Simulation summary

orthorhombic Ti3Mo (space group #74) was studied in DFT (PBEsol), where its a-axis length equals 6.396 angstrom, its b-axis length equals 6.401 angstrom, its lattice parameter c equals 6.207 angstrom, its density equals 6.262 g/cm^3, its nearest-neighbor distance averaged over all atoms equals 2.721 angstrom and its minimum distance between any two atoms equals 2.713 angstrom.
Within r2SCAN meta-GGA, monoclinic SrRhBi (space group #11) is found to have an a-axis length of 5.733 angstrom, a b-axis length of 4.589 angstrom, a lattice parameter c of 7.125 angstrom, a density of 7.339 g/cm^3, a nearest-neighbor distance averaged over all atoms of 2.794 angstrom and a conventional unit-cell parameter β of 105.3 °.
rhombohedral Sc2Te3 (space group #167) was studied in HSE06 hybrid DFT, where its a-axis length equals 7.266 angstrom, its lattice parameter c equals 19.90 angstrom, its density equals 5.175 g/cm^3, its nearest-neighbor distance averaged over all atoms equals 2.906 angstrom and its minimum distance between any two atoms equals 2.906 angstrom. When Sc2Te3 (hexagonal) is measured, the density is 5.29 g/cm³ (298 K).
Si at the Ga position (Si_Ga) in monoclinic TlGaO2 (space group #12) (1 out of 6) was studied in r2SCAN meta-GGA, where its a-axis length equals 10.36 angstrom, its b-axis length equals 3.315 angstrom, its lattice parameter c equals 8.524 angstrom, its avg. dopant–NN distance (5 neighbors) equals 1.748 angstrom and its ΔV_atom/V_atom equals -5.760 %.
Within r2SCAN meta-GGA, As at the Sb position (As_Sb) (9-fold site) in hexagonal BaPd6Sb4 (space group #187) (1 out of 12) is found to have an a-axis length of 7.677 angstrom, a lattice parameter c of 4.336 angstrom, an avg. dopant–NN distance (9 neighbors) of 2.639 angstrom and a ΔV_atom/V_atom of -1.113 %.
Within DFT (PBEsol), trigonal ScAl2N3 (space group #156) is found to have an a-axis length of 3.235 angstrom and a lattice parameter c of 15.42 angstrom.
Within HSE06 hybrid DFT, Mg2CdZnSe4 (space group Cm) is found to have an a-axis length of 15.49 angstrom, a b-axis length of 4.201 angstrom, a lattice parameter c of 7.277 angstrom, a density of 4.297 g/cm^3, a nearest-neighbor distance averaged over all atoms of 2.533 angstrom and a conventional unit-cell parameter β of 117.8 °.
Ti at the Pd position (Ti_Pd) (site 1 of 2) in D022 TaPd3 (space group #139) (1 out of 27) was studied in r2SCAN meta-GGA, where its a-axis length equals 3.907 angstrom, its lattice parameter c equals 7.990 angstrom, its avg. dopant–NN distance (12 neighbors) equals 2.785 angstrom and its ΔV_atom/V_atom equals 0.413 %.
Within DFT (PBEsol), hexagonal Y3MnAl3Si2 (space group #189) (remark: not the ground state) is found to have an a-axis length of 6.821 angstrom and a lattice parameter c of 4.175 angstrom.
Within r2SCAN meta-GGA, Li2MnSnSe4 (space group I-4) is found to have an a-axis length of 5.956 angstrom and a lattice parameter c of 11.52 angstrom.
Within r2SCAN+D3(BJ), Ta at the W position (Ta_W) (site 2 of 2) in trigonal Nb2W2S7Te (space group #156) (1 out of 6) is found to have an a-axis length of 3.294 angstrom, a lattice parameter c of 24.97 angstrom, an avg. dopant–NN distance (6 neighbors) of 2.463 angstrom and a ΔV_atom/V_atom of 0.565 %.
tetragonal Ca2MgPt7P3 (space group #119) was studied in r2SCAN meta-GGA, where its a-axis length equals 4.030 angstrom and its lattice parameter c equals 26.90 angstrom.
Co at the Rh position (Co_Rh) in A15 Cr3Rh (space group #223) (1 out of 8) was studied in r2SCAN meta-GGA (remark: doubtful: the cells may be in different spin or electronic states, so their differences needn't come from the stated change), where its a-axis length equals 4.776 angstrom, its avg. dopant–NN distance (12 neighbors) equals 2.729 angstrom and its ΔV_atom/V_atom equals 12.42 %.
MnIr3 (space group Pm-3m) was studied in r2SCAN meta-GGA, where its a-axis length equals 3.814 angstrom, its density equals 18.91 g/cm^3, its nearest-neighbor distance averaged over all atoms equals 2.697 angstrom and its minimum distance between any two atoms equals 2.697 angstrom.
FeRh3Al2 (space group P4/mmm) was studied in r2SCAN meta-GGA, where its a-axis length equals 2.977 angstrom and its lattice parameter c equals 8.985 angstrom.
Within r2SCAN+rVV10, V substituting for Zr in ZrTiTe4 (space group P2/m) (1 in 4) is found to have an a-axis length of 6.645 angstrom, a b-axis length of 3.848 angstrom, a lattice parameter c of 6.687 angstrom, an avg. dopant–NN distance (6 neighbors) of 2.784 angstrom and a ΔV_atom/V_atom of -2.005 %.